Computed values

the Ni vacancy on the Si-terminated (011) surface of MnP-type NiSi (ideal cut, lowest-energy termination) was studied in RPBE + transition-state theory with r2SCAN vibrations (remark: the same calculation in r2SCAN missed its lab check on pure metals' adatoms; a lower path may exist), where its log10 of the surface-defect hopping diffusivity in cm²/s at 300 °C, parallel to [100] equals -10.0, its log10 [δ_sD_s (cm³/s)] along [100], 100 °C, stoichiometric compound equals -31.5, its log10 [δ_sD_s (cm³/s)] along [100], 300 °C, stoichiometric compound equals -23.1 and its log10 [δ_sD_s (cm³/s)] along [100], 400 °C, stoichiometric compound equals -20.8.
Within r2SCAN+rVV10, the reaction Si-H* + MoO2Br2 → Si-(MoO2Br2·H)* on Si(100)-(2×1), with one H on each dimer atom (1.18 nm² cell) (remark: not checked against measurements) is found to have an energy change of reaction from isolated reactants to adsorbed products of -0.67 eV.
Within LAK on r2SCAN geometries, an O atom (bonded to 1 In and 2 Ga; to 1 In, 2 Ga and 1 Zn without the defect; 2.85 Å from the defect) at interstitial H (charge -1; as a hydroxyl; nearest metals Ga at 2.4 Å, Zn at 2.5 Å, Ga at 2.7 Å, In at 2.9 Å and Zn at 3.0 Å) in low-density amorphous InGaZnO₄ (5.53 g/cm³) (remark: such values missed their lab check; a learned potential made the glass; metals trap two of the electrons, and in HSE06 such forms are almost never as stable as charge +1; includes a lasting rearrangement of the glass; the sign means little, as η is near 1) is found to have a ¹⁷O QCC (C_Q) of 4.18 MHz.
Within r2SCAN+rVV10, one HCl molecule in methylated silica glass (SiCOH) with equal numbers of methyl groups and Si atoms (simulation cell Si₂₂C₂₂O₃₃H₆₆) (at one cell's bottleneck, centred 1.44 Å from the nearest atom of the undisturbed glass, closest contact H to O 1.96 Å, at the transition state) (remark: the glass is a bond-switching model; a lower path may be missing; the top is approximate, as no saddle converged) is found to have a sum of the net Bader charges of the molecule's atoms of -0.01 e, an intramolecular bond length of 1.301 Å, a largest shift in position of a host atom of 1.32 Å and a strain energy of the glass network of 0.37 eV.
Within scalar-relativistic Hartree-Fock, an isolated neutral V–Kr atom pair (lowest electronic state found, head-on collision, by centre-of-mass energy) (remark: not checked against measurements) is found to have a distance of closest approach r0 at E = 1000 eV of 0.559 Å and a distance of closest approach r0 at E = 3000 eV of 0.3875 Å.
Within scalar-relativistic ωB97M-V, an isolated neutral Zn–As atom pair (lowest electronic state found, head-on collision, by centre-of-mass energy) (remark: not checked against measurements) is found to have a distance of closest approach r0 at E = 1 eV of 1.946 Å, a distance of closest approach r0 at E = 3 eV of 1.757 Å, a distance of closest approach r0 at E = 10 eV of 1.514 Å, a distance of closest approach r0 at E = 30 eV of 1.268 Å, a distance of closest approach r0 at E = 100 eV of 1.006 Å and a distance of closest approach r0 at E = 300 eV of 0.798 Å.
Within ωB97M-V//ωB97X-D3(BJ), the gas-phase dissociative ionization e⁻ + AsCl2(OEt) → AsCl2 + OEt⁺ (rearranged) + 2 e⁻ (remark: not checked against measurements) is found to have a thermodynamic threshold energy at 0 K of 9.40 eV.
Within harmonic free energies on RPBE//rev-vdW-DF2, the (110) facet of CoSi₂, Co/Si-terminated, with adsorbed NH₃ (1.21 nm² cell) (remark: not checked against measurements; rough, and ignores reactions) is found to have an equilibrium adlayer density at 200 °C in 10 Pa NH₃ of 0.0 per nm², an equilibrium adlayer density at 300 °C in 10 Pa NH₃ of 0.0 per nm² and an equilibrium adlayer density at 400 °C in 10 Pa NH₃ of 0.0 per nm².
InP (F-43m) (under a constant hydrostatic pressure of 4 GPa, in tension along [100], other stresses relaxed, stress and strain counted from the hydrostatic state) was studied in HSE06 on r2SCAN geometries (remark: past the first instability in r2SCAN; on a coarse k-mesh that may miss the band edges), where its bandgap at the r2SCAN peak stress equals 0.00 eV.
Within PBE0-D3(BJ)/SMD//B3LYP-D4, aqueous Si-O scission with HF₂⁻ as the etching species (Si(OH)F₂-OSi(OH)₃ cluster for SiO₂) (3 further explicit waters, etchant at 1 mol/L, an alternative to the lowest path found, associative path) (remark: this method missed its lab check) is found to have a Gibbs free energy barrier at 25 °C (largest rise from the reactants or any preceding minimum) of 53.9 kJ/mol.
Within DD-PBE0 on HSE06 geometries, B on Si's site next to Ge on Si's site in α-quartz SiO2 (P3221) (charge 0, spin 1/2, about C1 symmetry, nucleus: Si with 4 O at 1.61 Å, 4.26 Å from the atom with the most spin) (remark: the isotropic part lacks core polarization) is found to have a Si-29 contact hyperfine constant of -0.21 MHz and a ²⁹Si anisotropic hyperfine parameter b (with A∥ = a + 2b) of -0.26 MHz.
magnesium- and tantalum-codoped wurtzite AlN, with 25% and 12.5% of cation sites occupied, respectively ((0001) film at +1% biaxial strain, one quasi-random Al30Mg12Ta6N48 cell) was studied in LDA (remark: not checked against measurements), where its static dielectric constant in the c-plane, strain-clamped equals 9.40 and its static dielectric constant along c at fixed strain equals 12.58.
Within ωB97M-V//ωB97X-D3(BJ), the gas-phase dissociative electron attachment e⁻ + Htfac → CH3C(O)CHC(CF2)OH + F⁻ (parent molecule: trifluoroacetylacetone (enol)) (remark: not checked against measurements) is found to have a thermodynamic threshold energy at 0 K of 1.57 eV.
the reaction C2H2* → 2 CH* on Mo(321) was studied in optB88-vdW//rev-vdW-DF2 (remark: the same calculation in rev-vdW-DF2 missed its lab check), where its activation barrier relative to the adsorbed reactant equals 1.31 eV and its TS energy vs. gas-phase reactant equals -2.37 eV.
Within HSE06 on r2SCAN+rVV10 geometries, a CuInP2S6-type monolayer of CuInP2S6 (at +4% biaxial strain, relaxed from a polar start, dipole pointing up) (remark: not checked against measurements) is found to have a calculated bandgap of 2.35 eV.
(benzene)(1,3-cyclohexadiene)ruthenium adsorbed on bare α-MoO3(010) (coverage 0.77 per nm², intact) was studied in HSE06-D3//r2SCAN+rVV10 (remark: not checked against measurements; the program warned about an electronic state; the gap nearly closes, so it's sensitive to the cell and method), where its Ead (negative values indicate attraction to the surface) equals -1.13 eV.
Within r2SCAN, Td-IrNbTe₄ (r2SCAN structure, axes a < b < c) (remark: without dispersion, so weakly bound layers or chains may lie too far apart; its Fermi surface is small, so slight doping could change this greatly) is found to have an areal ballistic conductance for transport normal to the (111) plane of 0.0664 ×10¹⁵ S/m².
The Cl–vacancy complex in Cu (Fm-3m) (vacancies in equilibrium, under 1 bar of Cl2, if no compound forms) was studied in r2SCAN+rVV10 on rescaled r2SCAN geometries (remark: not checked against measurements), where its log10 of the equilibrium concentration of dissolved Cl in atoms per host atom at 100 °C equals -25.0, its log10 of the equilibrium concentration of dissolved Cl in atoms per host atom at 400 °C equals -15.3 and its log10 of the equilibrium concentration of dissolved Cl in atoms per host atom at 800 °C equals -10.8.
the gas-phase reaction CH3C(CH2)NC(CH3)NCCH2 → CH3C(CH2)NCCH2 + CH2CNH was studied in r2SCAN+rVV10//PBE0-D3(BJ) (remark: not checked against measurements), where its reaction enthalpy ΔrH at T = 298 K equals 123.1 kJ/mol.
A native O interstitial (Oᵢ) in C-type Y₂O₃ (charge +1, spin 1/2, about C1 symmetry, nucleus: O with 4 Y at 2.26 to 2.35 Å, 2.85 Å from the atom with the most spin) was studied in HSE06, where its spin-up minus spin-down p occupation in the atom's PAW sphere equals 0.025 electrons.
Within ωB97M-V/SMD//B3LYP-D4, the aqueous cleavage of the Si-N bond of Si(OH)2-NH in the ring Si(OH)2NH(SiH2NH) (a cluster model of silicon nitride) by F⁻ (3 further explicit waters, etchant at 1 mol/L, associative path) (remark: this method missed its lab check; ωB97M-V's Si-N barriers are far below those from measured etch rates) is found to have a Gibbs free energy barrier at 25 °C (largest rise from the reactants or any preceding minimum) of 34.0 kJ/mol, a log10 of the reaction rate per bond in 1/s from the Eyring equation at 25 °C with 1 M etchant of 6.8 and a common logarithm of the per-bond second-order rate constant k2 in L mol⁻¹ s⁻¹ (Eyring theory, 25 °C, infinite dilution) of 6.8.
Within ωB97X-D3(BJ), gaseous SF5Cl⁺ (doublet, cation of: chloropentafluorosulfur) is found to have a Hirshfeld spin population ρ_spin(Cl) of 1.00.
wurtzite BeO alloyed with Zn at 50% of the cation sites (stress-free, one quasi-random Be24Zn24O48 cell, single domain) was studied in PBEsol (remark: not checked against measurements), where its piezoelectric strain coefficient d33 equals 5.9 pm/V, its piezoelectric strain coefficient d31 equals -2.8 pm/V, its piezoelectric strain coefficient d15 equals -4.4 pm/V and its effective piezoelectric coefficient d33,f of a clamped film along c equals 3.75 pm/V.
Within harmonic transition-state theory on RPBE//rev-vdW-DF2, the reaction OH* → H* + O* on Co/Si-terminated CoSi(100) precovered with 15.4 Si per nm² (1.17 nm² cell) (remark: the surface itself rearranges; the barrier may be too high, as the path starts above the reactants' lowest state) is found to have a log10 of the forward rate constant in s⁻¹ at 200 °C of -1.9, a log10 of the forward rate constant in s⁻¹ at 300 °C of 0.5 and a log10 of the forward rate constant in s⁻¹ at 400 °C of 2.3.